Computed values

lanthanum orthotellurate (P-3m1, #164) by PBE → volume 13 Å³/atom
TiNiP (Pnma) by PBE → shear modulus 100 GPa, Young's modulus 256 GPa